Relaxed structures from a DFT study of In on Hf's site near the interface of amorphous HfO2 on amorphous InGa3Zn2O8

They can include metastable forms and reference structures, such as a clean host or a free molecule. Learned potentials proposed many of the starting structures, and made any amorphous part.

A periodic cell (Ga60Hf79In21O320Zn40, charge -1), relaxed in HSE06:
520
Lattice="11 11 0 -11 11 0 0 0 25.96" pbc="T T T"
O -4.762 8.424 0.017
Ga 0.87 4.845 0.139
O 6.274 8.467 0.077
Ga 0.864 15.859 0.18
O 0.641 1.347 0.405
O 0.634 12.346 0.396
Ga -9.204 9.378 0.567
Ga 1.797 9.364 0.556
O 4.527 5.62 0.743
O -6.711 10.988 0.669
O 4.275 11.003 0.651
O 4.493 16.756 0.733
O 0.479 19.11 0.849
O -0.718 5.847 0.923
O 0.433 8.135 0.878
O -7.577 8.462 0.917
O 3.41 8.477 0.94
O -0.725 16.86 0.949
Zn -6.236 12.892 0.987
Zn 4.763 12.89 0.983
In -1.237 2.451 1.108
In -1.253 13.427 1.098
O -3.268 9.939 1.302
O 7.756 10.007 1.306
O 1.822 5.512 1.631
O -3.828 5.851 1.697
Zn -3.698 11.826 1.7
Zn 7.303 11.871 1.696
O 1.819 16.52 1.668
O -3.808 16.84 1.713
Zn 7.067 7.946 1.78
Zn -3.935 7.967 1.769
In -1.198 9.779 1.825
In 9.788 9.813 1.846
O -9.963 10.379 1.966
O 1.061 10.379 1.963
Ga 4.496 9.75 2.054
Ga -6.507 9.77 2.092
Ga 1.411 12.29 2.143
O -4.772 13.6 2.147
O 6.211 13.631 2.142
Zn -5.303 15.555 2.067
Zn 5.687 15.585 2.06
Ga -9.595 12.298 2.152
O -7.844 13.03 2.196
O 3.157 13.029 2.192
Ga 0.521 6.769 2.254
Ga 0.499 17.78 2.265
O 0.597 3.032 2.405
In 3.492 6.75 2.362
O -2.009 7.754 2.36
O 0.6 14.023 2.403
O -1.993 18.791 2.363
O -2.09 3.747 2.546
Ga -2.108 5.637 2.527
O -1.645 11.843 2.469
O 9.368 11.879 2.487
Ga -2.104 16.61 2.535
In 3.453 17.767 2.451
O -2.077 14.719 2.559
Zn 2.618 3.856 2.694
Zn 2.611 14.842 2.705
O -5.794 8.072 2.865
O 5.217 8.054 2.86
O -5.221 11.034 2.982
O 5.78 11.045 2.962
O 1.743 7.826 3.139
O 1.711 18.852 3.151
O 4.219 4.916 3.381
O 4.218 15.914 3.371
O -0.403 5.8 3.538
O -7.659 10.166 3.479
O 3.371 10.154 3.477
O -0.406 16.788 3.548
Zn -3.445 13.875 3.611
Zn 7.546 13.905 3.599
Ga 1.551 9.632 3.717
Ga -9.491 9.656 3.739
Zn -6.945 12.008 3.703
Zn 4.06 11.997 3.696
Ga 0.153 4.076 3.889
Ga 0.151 15.062 3.887
O -0.722 9.622 3.974
O -0.713 20.642 3.997
O 1.176 11.745 4.09
O -9.829 11.755 4.097
O -2.808 6.036 4.31
O -2.802 17.041 4.307
In -1.965 7.951 4.498
Ga -4.254 10.635 4.468
Ga 6.732 10.635 4.453
In -0.91 11.77 4.495
In 10.083 11.795 4.511
In -1.981 18.964 4.5
O 1.886 4.277 4.571
O 1.886 15.273 4.575
Ga -5.57 7.865 4.713
Ga 5.403 7.852 4.707
O -3.92 8.87 4.694
O 7.064 8.871 4.694
O 3.48 6.907 4.907
O -2.971 11.94 4.945
O 3.467 17.897 4.888
O -0.759 2.967 5.039
O 8.022 11.932 4.95
O -0.751 13.947 5.038
O -4.379 14.558 5.101
O 6.615 14.558 5.101
Ga 3.45 5.066 5.153
Ga 3.451 16.052 5.16
O -7.305 12.946 5.286
O 3.691 12.952 5.273
Ga -3.783 5.188 5.562
O 1.608 9.29 5.578
Ga -3.78 16.19 5.556
O 1.607 20.298 5.593
O -5.107 6.429 5.721
O 5.903 6.432 5.725
O -5.131 11.225 5.974
O 5.855 11.228 5.964
In 1.907 12.249 6.013
In -9.091 12.255 6.024
Ga 2.755 8.024 6.141
Ga 2.753 19.021 6.13
Zn -5.93 13.913 6.163
Zn 5.069 13.9 6.164
O -6.435 8.687 6.342
O 4.565 8.688 6.356
O -1.278 7.896 6.456
O -1.28 18.899 6.454
O -0.2 0.328 6.571
O -0.204 11.315 6.561
Zn 0.009 9.316 6.676
Zn 0.001 20.323 6.682
Ga -0.552 3.401 6.805
O 4.066 4.527 6.831
Ga -3.558 12.094 6.757
Ga 7.427 12.081 6.754
Ga -0.552 14.389 6.801
O 4.071 15.524 6.834
Ga -6.264 10.374 7.107
Ga 4.733 10.375 7.108
O 1.054 2.644 7.319
O -0.461 5.145 7.295
O -3.057 5.184 7.282
O 1.049 13.626 7.32
O -0.457 16.134 7.293
O -3.051 16.183 7.277
Zn -5.344 7.233 7.416
Zn 5.656 7.239 7.414
O -7.974 11.004 7.39
O 3.021 11.003 7.387
O -1.907 2.334 7.582
Ga -1.878 6.609 7.621
O -4.682 13.314 7.57
O -1.912 13.322 7.575
O 6.32 13.311 7.572
Ga -1.875 17.606 7.616
O 2.038 7.43 7.721
O 2.049 18.415 7.711
O -2.704 10.76 7.791
O 8.296 10.762 7.791
O -3.599 7.644 8.23
O 7.4 7.644 8.233
Ga -1.095 11.641 8.193
Ga 9.898 11.656 8.197
Zn 0.925 5.893 8.281
Zn 0.929 16.886 8.274
O -5.23 10.387 8.609
O 5.773 10.396 8.606
In -3.313 3.6 8.679
O 0.409 9.798 8.664
In -3.311 14.601 8.674
O 0.415 20.793 8.663
Ga 4.213 4.668 8.759
Ga 4.211 15.665 8.766
O -6.454 6.655 8.892
O 4.543 6.654 8.89
Ga -3.557 9.41 8.852
Ga 7.444 9.411 8.852
Ga -8.801 10.337 8.9
Ga 2.198 10.334 8.899
Zn 1.778 2.659 9.026
Zn 1.783 13.647 9.022
O -0.804 6.891 9.216
Zn -5.53 12.537 9.181
Zn 5.472 12.534 9.185
O -7.228 13.88 9.158
O 3.774 13.874 9.157
O -0.8 17.889 9.209
Ga 2.851 18.387 9.447
Ga 2.851 7.387 9.452
O 2.368 5.463 9.601
O -7.548 9.175 9.587
O 3.454 9.175 9.586
O -4.985 15.635 9.553
O 6.013 15.634 9.559
O 2.375 16.458 9.596
Ga -0.276 8.684 10.011
O -9.048 11.779 9.97
O 1.955 11.772 9.974
O -1.096 11.986 10.026
O 9.9 11.986 10.03
Ga -0.274 19.684 10.01
O -2.053 9.315 10.122
O 8.95 9.313 10.122
O -3.822 13.054 10.09
O 7.176 13.057 10.098
In -4.679 6.637 10.192
In 6.325 6.639 10.184
O -2.136 4.157 10.447
O -2.131 15.155 10.44
O -4.575 8.828 10.479
O 6.427 8.833 10.477
O 1.339 7.825 10.606
O 1.339 18.821 10.601
Ga -1.446 5.862 10.682
Ga -6.133 9.885 10.669
Ga 4.866 9.885 10.671
Ga -1.443 16.862 10.675
O 1.118 3.15 10.762
O -6.174 11.705 10.77
O 4.828 11.704 10.776
O 1.129 14.145 10.76
Ga -2.689 11.938 11.008
Ga 8.31 11.942 11.017
Zn -10.518 11.447 11.13
Zn 0.481 11.439 11.129
O -2.856 6.853 11.168
In -7.686 12.997 11.207
In 3.314 12.995 11.209
O -2.853 17.851 11.164
Ga 1.839 4.807 11.404
Ga 1.847 15.805 11.4
Zn -3.747 14.476 11.562
Zn 7.25 14.48 11.571
O 3.525 4.016 11.703
O -0.028 5.326 11.699
Ga -3.047 8.806 11.673
Ga 7.956 8.807 11.672
O 3.535 15.015 11.701
O -0.02 16.322 11.685
O 0.088 9.595 11.85
O 0.095 20.6 11.847
O -5.906 6.667 11.874
O 5.095 6.668 11.864
In -0.711 3.148 12.049
In -0.708 14.143 12.033
O -3.305 10.687 12.2
O 7.701 10.687 12.207
O -6.466 9.377 12.386
O 4.531 9.372 12.384
Ga 4.725 5.056 12.525
Ga 1.137 8.031 12.494
O -2.624 13.099 12.494
O 8.371 13.103 12.505
Ga 4.728 16.053 12.536
Ga 1.139 19.034 12.489
O -0.005 1.29 12.816
O 2.107 6.316 12.824
O -0.001 12.287 12.813
O 2.112 17.317 12.817
O -8.181 11.948 12.921
O 2.824 11.951 12.928
O -4.784 15.101 12.967
O 6.227 15.114 12.984
Zn -5.299 8.059 13.189
Zn 5.7 8.055 13.186
O 1.27 3.713 13.348
O 1.276 14.714 13.341
O -0.401 7.406 13.416
O -3.392 8.245 13.361
O 7.606 8.24 13.356
O -0.403 18.406 13.399
Zn -0.607 10.414 13.466
Zn 10.395 10.416 13.464
Zn -7.541 10.221 13.625
Zn 3.462 10.219 13.625
O -1.294 4.204 13.82
O -1.291 15.202 13.8
Hf 0.256 5.52 13.881
Hf 0.255 16.521 13.864
O 2.115 8.616 14.049
O 2.114 19.616 14.048
Hf 1.571 1.931 14.11
Hf -3.58 11.793 14.084
Hf 7.423 11.798 14.096
Hf 1.567 12.935 14.105
O 4.303 5.245 14.37
O 4.302 16.241 14.38
Zn -2.071 7.472 14.534
Zn -2.078 18.458 14.526
Hf 3.183 6.927 14.711
O -2.067 10.678 14.724
O 8.937 10.682 14.727
O -5.263 13.012 14.707
O 5.737 13.025 14.72
Hf 3.183 17.927 14.707
O -6.073 7.933 14.966
O 4.924 7.94 14.963
Hf -5.267 15.005 15.04
O -10.454 10.797 15.054
O 0.536 10.79 15.059
Hf 5.74 15.015 15.056
O -4.863 10.607 15.269
O 6.131 10.615 15.271
O -2.521 13.127 15.326
O 8.48 13.129 15.341
O 1.664 5.685 15.373
O 1.661 16.684 15.359
O -7.695 10.578 15.523
O 3.308 10.577 15.522
O -7.96 13.437 15.495
O 3.031 13.439 15.5
O -3.67 5.048 15.611
O -0.918 5.942 15.624
O -3.676 16.046 15.575
O -0.926 16.946 15.602
O 0.412 2.191 15.764
Hf -1.858 4.084 15.822
O 0.405 13.186 15.76
Hf -1.868 15.084 15.796
Hf -1.057 11.844 16.106
Hf 9.953 11.846 16.109
Hf -6.385 11.976 16.116
Hf 4.599 11.986 16.114
O -3.048 18.895 16.148
O -3.032 7.895 16.157
Hf -9.422 9.456 16.155
Hf 1.578 9.455 16.155
Hf -4.83 8.848 16.433
Hf 6.161 8.855 16.434
O 2.715 7.685 16.599
O 2.713 18.679 16.594
O 0 8.109 16.718
O -0.001 19.105 16.7
O -5.588 14.928 17.019
O 5.405 14.938 17.04
O -0.047 15.118 17.044
O -0.04 4.109 17.065
Hf 0.681 6.198 17.093
Hf 0.675 17.197 17.072
Hf 1.839 2.986 17.153
Hf 1.821 13.984 17.153
O 5.479 7.173 17.542
O -0.91 10.384 17.507
O 10.113 10.374 17.491
O -5.508 7.17 17.554
O -5.04 12.196 17.609
O 5.931 12.191 17.617
O -2.552 4.259 17.732
O -2.559 15.274 17.701
Hf -1.869 19.488 17.736
Hf -4.148 5.6 17.821
Hf -1.866 8.487 17.756
Hf -4.156 16.613 17.799
O -1.466 1.818 17.887
O -6.064 9.699 17.905
O -3.519 9.673 17.913
O 4.942 9.688 17.934
O 7.485 9.688 17.901
O -8.847 10.086 17.893
O 2.14 10.12 17.878
O -1.479 12.841 17.875
O -7.489 12.867 17.879
O 3.482 12.872 17.888
O 2.177 4.826 18.01
O 2.167 15.825 18.005
Hf -7.312 8.071 18.435
Hf 3.68 8.062 18.445
O 1.072 1.773 18.552
O 1.029 12.78 18.558
O -2.761 6.829 18.688
O -2.763 17.842 18.668
Hf -5.715 13.829 18.802
Hf 5.262 13.821 18.81
Hf -0.932 3.63 18.916
O -0.248 5.746 18.919
Hf -0.947 14.655 18.894
O -0.25 16.767 18.9
O 1.651 7.5 18.979
O 1.662 18.512 18.985
Hf -4.586 10.934 19.218
Hf 6.393 10.923 19.222
Hf -0.922 11.437 19.248
Hf 10.061 11.392 19.256
Hf -8.314 11.494 19.311
Hf 2.655 11.497 19.325
O 6.1 15.727 19.441
O -4.938 15.758 19.398
O -0.866 19.44 19.534
O -0.87 8.41 19.553
O 3.825 6.437 19.671
O 3.834 17.433 19.66
O -4.079 13.089 19.8
O 6.9 13.076 19.8
Hf 1.775 5.612 19.929
Hf 1.773 16.624 19.915
O -6.361 11.921 19.971
O 4.608 11.932 19.981
O -7.729 9.41 20.085
O 3.234 9.416 20.078
O -2.627 10.803 20.112
O 8.349 10.79 20.114
O -10.222 10.784 20.175
O 0.767 10.771 20.164
O -2.154 15.526 20.245
O 0.742 3.876 20.322
O -2.123 4.505 20.297
O 0.714 14.91 20.32
O -1.103 2.052 20.442
O -6.803 14.427 20.431
O 4.18 14.445 20.434
Hf -1.551 17.5 20.442
Hf -1.541 6.492 20.457
Hf 0.961 8.759 20.515
O -1.145 13.092 20.462
Hf 0.962 19.767 20.506
O -4.853 9.743 20.916
O 6.131 9.754 20.943
O -8.611 12.578 21.126
O 2.332 12.625 21.125
Hf 4.733 5.311 21.186
Hf 4.722 16.327 21.189
O 0.406 6.774 21.268
O -2.939 7.685 21.331
Hf -3.379 14.251 21.29
Hf 7.552 14.28 21.273
O 0.403 17.797 21.261
O -2.957 18.68 21.306
Hf 0.583 2.248 21.515
Hf 0.538 13.319 21.552
O 2.655 5.581 21.746
O 2.646 16.601 21.739
Hf -2.892 9.63 21.802
Hf 8.083 9.614 21.808
Hf 4.359 9.049 21.876
Hf -6.623 9.056 21.865
O -0.718 9.458 21.939
O -4.363 15.893 21.945
O -0.748 20.464 21.919
O -4.383 4.929 21.989
O -5.723 7.188 22.007
O 5.286 7.175 21.997
Hf -6.774 13.015 22.01
Hf 4.18 13.015 22.005
O 2.276 8.424 22.13
O 2.277 19.442 22.135
O -1.885 5.733 22.519
O -6.74 10.964 22.529
O 4.201 10.992 22.5
O -4.758 13.136 22.507
O 6.194 13.173 22.507
O -1.874 16.706 22.455
O -2.322 2.792 22.888
O -2.299 13.831 22.948
O -6.755 14.958 22.896
O 4.218 14.988 22.901
Hf -3.786 17.658 22.948
Hf -3.781 6.7 22.96
O 0.489 3.431 23.111
Hf 1.642 6.759 23.085
O 0.466 14.491 23.147
Hf 1.624 17.775 23.07
O 0.424 0.914 23.23
O 0.415 11.949 23.239
O -3.867 8.746 23.451
O 7.206 8.678 23.495
O -2.322 10.744 23.479
O 8.648 10.751 23.477
Hf -0.32 10.147 23.743
Hf -0.375 21.146 23.724
Hf -1.316 4.317 23.808
O 4.284 8.986 23.949
Hf -1.366 15.404 23.895
O 0.361 8.205 23.99
O -6.755 8.922 24.012
O -7.835 12.692 24.005
O 3.153 12.726 24.014
O 0.333 19.215 23.969
O 5.827 5.893 24.413
O 3.06 6.324 24.423
Hf -3.901 13.206 24.42
Hf 7.093 13.226 24.4
O 3.088 17.363 24.404
O 0.277 5.778 24.479
O -5.226 5.983 24.472
O 0.312 16.803 24.515
Hf -7.06 10.861 24.563
Hf 3.926 10.859 24.55
Hf 1.282 2.152 24.672
O -4.912 11.306 24.706
O 6.085 11.337 24.693
Hf 1.263 13.186 24.675
O -2.5 17.54 24.721
Hf 4.156 4.515 24.794
O -2.595 6.763 24.769
Hf 4.131 15.494 24.781
O -2.981 4.001 24.958
O -9.062 10.323 24.984
O 1.907 10.308 24.96
Hf -3.493 9.937 25.13
O -2.975 14.924 25.075
Hf 7.468 9.929 25.154
In 4.631 7.468 25.318
O 2.322 3.802 25.449
Hf -0.814 7.355 25.385
Hf -6.391 7.466 25.36
O -5.591 13.979 25.393
O 5.42 14.029 25.406
Hf -0.815 18.366 25.392
O -0.335 3.487 25.509
O -1.389 9.43 25.481
O -0.331 14.507 25.542
O 2.326 14.829 25.478
O -1.424 20.399 25.475
Zn -3.769 5.526 25.788
Zn -3.825 16.493 25.804
O -2.781 12.297 25.895
O 8.218 12.391 25.902
